According to r²SCAN, tetragonal Rh2MoO6 (space group P42/mnm, No. 136) has a theoretical band gap of 0.00 eV.